Calculated properties

Within SevenNet-0 (machine-learned potential), FeEu3O in Pm-3m (remark: without LO-TO splitting) is found to have a highest-frequency Γ mode without LO–TO splitting of 127 1/cm.
Within r²SCAN, Mn3Pb2O8 in R-3m is found to have a highest spin moment of any atom of 2.960 μB.
Sc2Zn2CdO6 in R3m was studied in GGA-PBE, where its density ρ equals 4.900 g/cm³, its average nearest-neighbor distance equals 2.037 angstrom, its a-axis lattice constant equals 3.395 angstrom, its cell parameter along the c axis equals 43.72 angstrom and its average first-shell bond length around the Sc site equals 2.118 angstrom.
In2PCl in P-6m2 (4 GPa) was studied in rev-vdW-DF2, where its calculated VBM–CBM gap equals 0.00 eV.
Within GGA-PBE, Sr6N2BiAs in Fm-3m is found to have a volume per atom of 28.0 A^3/atom.
Within revTPSS, In2ScAlO6 in P4/mmm is found to have a N(E) within ~0.2 eV of E_F of 0.321 states/eV per atom.
Within rVV10, TaSnTe4 in P2/m is found to have a heat of formation of -0.18 eV per atom.
Within GGA-PBEsol, CdHgSTe in P3m1 is found to have a minimum optical phonon frequency ω_min at the Γ point (imaginary modes negative) of 22.91 1/cm.